Crystal  Case  Theory  Remark  Result
amorphous In-Ga-Zn oxide (In:Ga:Zn = 2:1:1)  Ga atom (bonded to 5 O; 3.97 Å from the defect) at an O vacancy holding one H (charge -1; as H on metal; the missing O was bonded to 3 In and 1 Zn; nearest metals Ga at 1.6 Å, In at 1.7 Å, In at 2.4 Å, Zn at 3.0 Å and In at 3.6 Å)  LAK on r²SCAN geometries  such values missed their lab check; a learned potential made the glass; metals trap two of the electrons, and in HSE06 such forms are almost never as stable as charge +1; the sign means little, as η is near 1  quadrupole interaction constant C_Q of the ⁷¹Ga nucleus -9.5 MHz
InGaZnO4 (amorphous)  Ga atom (bonded to 4 O; 3.51 Å from the defect) at an O vacancy (charge +2; the missing O was bonded to 2 In and 1 Zn; nearest metals In at 1.9 Å, In at 2.3 Å, Zn at 2.4 Å, Ga at 3.4 Å and Ga at 3.5 Å)  DFT (r2SCAN)  such values missed their lab check; a learned potential made the glass; includes a lasting rearrangement of the glass; the sign means little, as η is near 1  quadrupole interaction constant C_Q of the ⁷¹Ga nucleus -13.2 MHz; electric field gradient asymmetry parameter 0.90
amorphous In-Ga-Zn-O (In:Ga:Zn = 3:2:1)  Ga atom (bonded to 4 O; 3.72 Å from the defect) at an O vacancy (charge 0; the missing O was bonded to 2 In and 1 Ga; nearest metals In at 1.7 Å, In at 1.8 Å, Ga at 2.4 Å, In at 3.0 Å and Ga at 3.4 Å)  LAK on r²SCAN geometries  such values missed their lab check; a learned potential made the glass; the sign means little, as η is near 1  quadrupole interaction constant C_Q of the ⁷¹Ga nucleus -12.2 MHz
Ga2O3 (amorphous)  Ga atom (bonded to 4 O at 1.85 to 1.88 Å) (the lower in coupling of 2 such), defect-free quenched configuration #4  r²SCAN with semicore states  such values missed their lab check; a learned potential made the glass  quadrupole interaction constant C_Q of the ⁷¹Ga nucleus 22.2 MHz
amorphous In-Ga-Zn-O (In:Ga:Zn = 1:1:2)  Ga atom (bonded to 4 O; 3.85 Å from the defect) at an O vacancy holding one H (charge -1; as H on metal; the missing O was bonded to 2 In and 2 Zn; nearest metals In at 1.7 Å, Zn at 1.9 Å, Zn at 2.0 Å, Zn at 2.6 Å and Zn at 3.3 Å)  DFT (r2SCAN)  such values missed their lab check; a learned potential made the glass; it may ionize in a larger cell; metals trap two of the electrons, and in HSE06 such forms are almost never as stable as charge +1; includes a lasting rearrangement of the glass  quadrupole interaction constant C_Q of the ⁷¹Ga nucleus 21.8 MHz; electric field gradient asymmetry parameter 0.51
Ga-Zn-O in the amorphous phase (Ga:Zn at. ratio 5:1)  Ga atom (with a share of the trapped electrons; neighbours O at 1.89, 1.91 and 1.95 Å; nearest metal Ga at 2.48 Å; 3.94 Å from the defect) at interstitial H (charge -1; as a hydroxyl; nearest metals Ga at 2.3 Å, Zn at 2.4 Å, Ga at 2.5 Å, Ga at 2.6 Å and Ga at 2.7 Å)  HSE06 on r²SCAN geometries  such values missed their lab check; a learned potential made the glass; metals trap two of the electrons, and in HSE06 such forms are almost never as stable as charge +1; includes a lasting rearrangement of the glass  quadrupole interaction constant C_Q of the ⁷¹Ga nucleus -25.5 MHz; electric field gradient asymmetry parameter 0.39
In-Ga-O in the amorphous phase (In:Ga at. ratio 1:2)  Ga atom (bonded to 4 O at 1.81 to 1.90 Å) (the lower in coupling of 2 such), defect-free quenched configuration #1  DFT (r2SCAN)  such values missed their lab check; a learned potential made the glass; the sign means little, as η is near 1  quadrupole interaction constant C_Q of the ⁷¹Ga nucleus -15.9 MHz; electric field gradient asymmetry parameter 0.98
amorphous In-Ga oxide (In:Ga = 3:1)  Ga atom (bonded to 4 O at 1.81 to 1.98 Å), defect-free, quenched sample 3  LAK on r²SCAN geometries  such values missed their lab check; a learned potential made the glass  quadrupole interaction constant C_Q of the ⁷¹Ga nucleus 22.9 MHz